DFT results

## Hf1 O2 (space group Pca2<sub>1</sub>), lithium-for-hafnium substitution (Li<sub>Hf</sub>)
DD-RSH-CAM results
remark: the carriers may be the host's own; a charge may not be stable
highest stable charge: 3 e

## LiNbO3-type LiTaO<sub>3</sub>, strontium-for-lithium substitution (Sr<sub>Li</sub>)
HSE results
remark: a further charge may be stable; this method missed its lab check
highest stable charge: 1 e
lowest stable charge: 0.00 e

## rock-salt PbSe, interstitial potassium atom (K<sub>i</sub>)
DD-RSH-CAM results
remark: a lower state may be missing; the guest may have taken a host atom's site; this method missed its lab check
highest stable charge: 1 e

## Cd1 Te1, interstitial lithium atom (Li<sub>i</sub>)
DD-RSH-CAM results
remark: a lower state may be missing; this method missed its lab check
highest stable charge: 1 e
lowest stable charge: 0.00 e

## rhombohedral BaTiO<sub>3</sub> (space group R3m), interstitial nickel atom (Ni<sub>i</sub>)
r2SCAN with HSE06 band edges results
remark: a lower state may be missing; a further charge may be stable
highest stable charge: 4 e
lowest stable charge: 0.00 e

## Bi3 Sb1 Te6 (space group R-3m), interstitial carbon atom (C<sub>i</sub>), chemically ordered alloy
DD-RSH-CAM results
remark: a lower state may be missing; a charge may not be stable; a further charge may be stable; this method missed its lab check
highest stable charge: 4 e

## ordered GeSe<sub>0.25</sub>S<sub>0.75</sub> (space group P-1), indium-for-germanium substitution (In<sub>Ge</sub>), alloy with ordered site occupancy, 2i crystallographic site with 3 adjacent sulfur atoms, 2.44 Å away on average
r2SCAN+rVV10 with HSE06 band edges results
remark: a further charge may be stable; this method missed its lab check
highest stable charge: 0.00 e
lowest stable charge: -1 e

## 3R-MoS<sub>2</sub> (space group R3m), scandium-for-molybdenum substitution (Sc<sub>Mo</sub>)
HSE results
remark: not checked against measurements
highest stable charge: 0.00 e

## BiSbTe3 (space group P2/m), Mg on Bi's site, an ordered alloy
DD-RSH-CAM results
remark: this method missed its lab check
highest stable charge: 0.00 e
lowest stable charge: -1 e

## ordered AlSb<sub>0.125</sub>As<sub>0.875</sub> (space group F-43m), zinc-for-aluminum substitution (Zn<sub>Al</sub>), ordered alloy, 16e Wyckoff site, mixed As3Sb1 coordination shell, average bond length 2.49 Å
DD-RSH-CAM results
remark: a further charge may be stable; this method missed its lab check
highest stable charge: 0.00 e
lowest stable charge: -1 e

## MgAl<sub>2</sub>O<sub>4</sub> spinel, zirconium-for-aluminum substitution (Zr<sub>Al</sub>)
HSE results
remark: this method missed its lab check
highest stable charge: 1 e
lowest stable charge: -1 e

## Al2SbAs (space group P-4m2), Au on Al's site, an ordered alloy
HSE results
highest stable charge: 0.00 e

## InAlP2 (space group P-4m2), interstitial As
HSE results
remark: a lower state may be missing; a charge may not be stable; a further charge may be stable; this method missed its lab check
highest stable charge: 3 e

## alpha-Bi<sub>2</sub>Te<sub>3</sub>, interstitial nitrogen atom (N<sub>i</sub>)
HSE results
remark: a lower state may be missing; a charge may not be stable; a further charge may be stable; this method missed its lab check
highest stable charge: 0.00 e

## ordered In<sub>0.25</sub>Al<sub>0.75</sub>P (space group P-43m), tungsten-for-indium substitution (W<sub>In</sub>), chemically ordered alloy
HSE results
remark: a charge may not be stable
highest stable charge: 2 e

## orthorhombic Sb<sub>2</sub>Se<sub>3</sub> (space group Pnma), barium-for-antimony substitution (Ba<sub>Sb</sub>), Wyckoff position 4c, coordinated by 6 Se at an average distance of 2.95 Å
r2SCAN+rVV10 with HSE06 band edges results
remark: this method missed its lab check
highest stable charge: 1 e
lowest stable charge: -1 e

## wurtzite BeO (space group P63mc), Ir on Be's site
DD-RSH-CAM results
remark: a further charge may be stable
highest stable charge: 3 e
lowest stable charge: -5 e

## Se1 Zn1, bismuth-for-selenium substitution (Bi<sub>Se</sub>)
DD-RSH-CAM results
remark: a further charge may be stable; this method missed its lab check
highest stable charge: 3 e
lowest stable charge: -1 e

## C1 N4 Si2 (space group Aea2), vanadium-for-silicon substitution
r2SCAN with HSE06 band edges results
remark: this method missed its lab check
highest stable charge: 1 e

## 2H-MoSe<sub>2</sub> (space group P6<sub>3</sub>/mmc), iron-for-molybdenum substitution (Fe<sub>Mo</sub>)
DD-RSH-CAM results
remark: this method missed its lab check
highest stable charge: 0.00 e

## HfZrO4 (space group P-1), Ce on Hf's site, an ordered alloy
DD-RSH-CAM results
remark: a further charge may be stable; not checked against measurements
highest stable charge: 0.00 e
lowest stable charge: -1 e

## ordered Ga<sub>0.75</sub>Al<sub>0.25</sub>P (space group P-43m), germanium-for-phosphorus substitution (Ge<sub>P</sub>), chemically ordered alloy
HSE results
remark: not checked against measurements
highest stable charge: 1 e
lowest stable charge: -1 e

## ordered Ga<sub>0.25</sub>Al<sub>0.75</sub>P (space group P-43m), interstitial hydrogen atom (H<sub>i</sub>), chemically ordered alloy
DD-RSH-CAM results
remark: a lower state may be missing; this method missed its lab check
highest stable charge: 1 e
lowest stable charge: -1 e

## Aurivillius-phase SrBi<sub>2</sub>Ta<sub>2</sub>O<sub>9</sub> (space group Cmc2<sub>1</sub>), gallium-for-tantalum substitution (Ga<sub>Ta</sub>)
HSE results
highest stable charge: 2 e
lowest stable charge: -2 e

## cubic BAs (space group F-43m), palladium-for-boron substitution (Pd<sub>B</sub>)
r2SCAN with HSE06 band edges results
highest stable charge: 1 e
lowest stable charge: -1 e

## zinc-blende ZnS (space group F-43m), phosphorus-for-zinc substitution (P<sub>Zn</sub>)
DD-RSH-CAM results
highest stable charge: 3 e

## hexagonal MoTe<sub>2</sub>, iodine-for-tellurium substitution (I<sub>Te</sub>)
r2SCAN+rVV10 with HSE06 band edges results
remark: this method missed its lab check
highest stable charge: 1 e
lowest stable charge: 0.00 e

## In1 Sb1, interstitial silver atom (Ag<sub>i</sub>)
DD-RSH-CAM results
remark: a lower state may be missing; this method missed its lab check
highest stable charge: 1 e
lowest stable charge: 0.00 e

## Zn4SeS3 (space group P-43m), interstitial Mo, an ordered alloy
DD-RSH-CAM results
remark: a lower state may be missing; this method missed its lab check
highest stable charge: 3 e

## ordered Ga<sub>0.5</sub>Al<sub>0.5</sub>Sb (space group P-4m2), zinc-for-gallium substitution (Zn<sub>Ga</sub>), chemically ordered alloy
DD-RSH-CAM results
remark: this method missed its lab check
highest stable charge: 0.00 e
lowest stable charge: -1 e

## O6 Pb2 Ti1 Zr1 (space group R3m), rhodium-for-lead substitution (Rh<sub>Pb</sub>), lattice site of multiplicity 3 and Wyckoff letter a, bonded to 9 O, bond lengths averaging 2.77 Å
HSE results
remark: a further charge may be stable
highest stable charge: 4 e
lowest stable charge: -1 e

## ordered Mg<sub>0.75</sub>Cd<sub>0.25</sub>Te (space group P-43m), tungsten-for-cadmium substitution (W<sub>Cd</sub>), chemically ordered alloy
DD-RSH-CAM results
highest stable charge: 2 e
lowest stable charge: -1 e